Relaxed structures from a DFT study of Sc on Si's site next to interstitial O in SiC (P63mc); 4H polytype, on the Si site with 4 C at 1.88 to 1.89 Å and the C site with 4 Si at 1.89 Å

They can include metastable forms, forms that only their symmetry keeps from distorting, and reference structures, such as a clean host or a free molecule. Many lattices were held, and may come from another functional. Learned potentials proposed many of the starting structures, and made any amorphous part.

A supercell with the defect (80 C, 1 O, 1 Sc and 79 Si atoms, charge -1), relaxed in r2SCAN:
161
Lattice="-6.1558 10.6622 0 7.6948 -2.6655 -10.0772 -12.3116 -5.3311 0" pbc="T T T"
Si -4.609 -7.983 -10.075
Si -0.005 -5.334 -10.075
Si 4.611 -2.664 -10.068
Si -9.215 -0.002 -10.074
Si -6.145 -0.001 -10.071
Si -3.085 -0.006 -10.075
Si 6.155 -0.001 -10.076
Si -1.549 2.647 -10.061
Si -7.682 2.671 -10.071
Si -4.617 2.663 -10.072
Si 1.538 2.659 -10.069
Si -3.096 5.33 -10.061
Si -1.54 -2.664 -10.033
C -3.084 -5.352 -8.21
C -6.157 -5.331 -8.188
C -7.703 -2.663 -8.193
C -4.644 -2.66 -8.213
C 1.559 -2.656 -8.207
C 4.624 -2.661 -8.186
C -9.229 0.005 -8.191
C -6.156 -0.001 -8.184
C -3.095 0.005 -8.204
C 0.017 0.014 -8.206
C 3.082 0.004 -8.189
C -10.769 2.66 -8.195
C -7.691 2.667 -8.185
C -4.621 2.662 -8.187
C -1.547 2.658 -8.177
C 1.544 2.671 -8.187
C -6.158 5.314 -8.204
C -3.087 5.328 -8.177
C 0.002 5.329 -8.223
C -1.543 -2.666 -8.116
Si -4.622 -6.229 -7.552
Si -6.17 -3.553 -7.553
Si -3.147 -3.591 -7.562
Si 0.055 -3.582 -7.557
Si -7.694 -0.889 -7.556
Si -4.617 -0.895 -7.555
Si 1.54 -0.886 -7.559
Si 4.617 -0.888 -7.555
Si -1.538 -0.826 -7.556
Si -9.229 1.78 -7.557
Si -6.156 1.776 -7.551
Si 0.004 1.786 -7.551
Si 3.073 1.78 -7.555
Si -7.699 4.447 -7.555
Si -1.539 4.441 -7.565
Si 1.539 4.45 -7.569
Si -3.068 7.11 -7.552
Si 0.004 7.1 -7.57
Si -3.088 1.773 -7.545
Si -4.624 4.435 -7.545
C -3.346 -3.707 -5.763
C -7.699 -6.224 -5.663
C -6.227 -3.556 -5.662
C -9.254 -3.548 -5.662
C -10.762 -0.866 -5.671
C -7.7 -0.887 -5.661
C -4.619 -0.9 -5.658
C 1.543 -0.884 -5.663
C -1.529 -0.623 -5.747
C -12.3 1.754 -5.675
C -9.225 1.78 -5.664
C -6.16 1.774 -5.657
C -3.103 1.8 -5.654
C 0.026 1.83 -5.661
C -10.809 4.382 -5.663
C -4.607 4.41 -5.654
C -1.536 4.441 -5.668
C -7.702 4.451 -5.659
C -5.921 6.987 -5.747
C -3.019 7.11 -5.663
Sc -1.561 -2.678 -5.218
Si -9.233 -5.327 -5.04
Si -6.166 -5.338 -5.045
Si -7.728 -2.663 -5.035
Si -4.674 -2.701 -5.044
Si -10.766 -2.632 -5.041
Si -9.227 0.012 -5.039
Si -6.154 -0.004 -5.035
Si -3.074 0.024 -5.048
Si 0.016 0.055 -5.049
Si -10.779 2.634 -5.04
Si -13.817 2.66 -5.046
Si -7.693 2.674 -5.036
Si -4.619 2.664 -5.034
Si -1.543 2.666 -5.045
Si -9.291 5.301 -5.044
Si -6.13 5.325 -5.049
Si -3.076 5.33 -5.047
Si 0 5.323 -5.044
Si -4.56 7.986 -5.049
O -0.786 -2.234 -3.429
C -12.316 -0.011 -3.151
C -13.794 2.659 -3.157
C -1.544 2.659 -3.152
C -12.323 5.318 -3.154
C -3.081 5.331 -3.154
C -9.209 -5.315 -3.149
C -7.732 -2.656 -3.144
C -4.733 -2.69 -3.143
C -10.754 -2.61 -3.149
C -9.226 0.015 -3.148
C -6.158 0 -3.143
C -3.067 -0.021 -3.148
C 0.093 0.122 -3.142
C -10.776 2.625 -3.149
C -7.691 2.669 -3.144
C -4.618 2.664 -3.146
C -9.311 5.24 -3.143
C -6.165 5.352 -3.149
C -8.136 7.74 -3.109
C -4.462 8.018 -3.141
Si -10.714 -4.363 -2.519
Si -7.686 -4.434 -2.522
Si -12.318 -1.779 -2.521
Si -6.207 -1.781 -2.512
Si -3.234 -1.797 -2.496
Si -9.235 -1.746 -2.507
Si -13.848 0.886 -2.526
Si -10.776 0.87 -2.511
Si -7.69 0.896 -2.511
Si -4.608 0.887 -2.519
Si -1.52 0.879 -2.514
Si -12.287 3.544 -2.521
Si -9.258 3.507 -2.513
Si -15.287 3.565 -2.517
Si -6.15 3.563 -2.519
Si -3.078 3.553 -2.523
Si -7.787 6.091 -2.496
Si -10.802 6.199 -2.513
Si -4.612 6.241 -2.515
Si -5.825 9.075 -2.471
C -10.755 -4.435 -0.627
C -12.315 -1.781 -0.627
C -9.235 -1.766 -0.61
C -6.17 -1.774 -0.618
C -13.855 0.892 -0.634
C -10.774 0.878 -0.613
C -7.697 0.888 -0.612
C -4.613 0.894 -0.628
C -1.537 0.884 -0.619
C -9.239 3.537 -0.618
C -15.367 3.561 -0.62
C -12.307 3.553 -0.628
C -6.149 3.554 -0.627
C -3.076 3.555 -0.625
C -13.844 6.221 -0.629
C -10.775 6.216 -0.614
C -7.703 6.175 -0.603
C -4.619 6.223 -0.621
C -9.273 8.898 -0.602
C -6.133 8.896 -0.647
Si -7.71 7.985 -0.058
Si -10.771 -2.666 0
Si -12.323 -0.001 -0.006
Si -6.151 0.004 -0.002
Si -7.688 2.668 -0.001
Si -4.615 2.667 -0.001
Si -3.08 5.333 -0.002
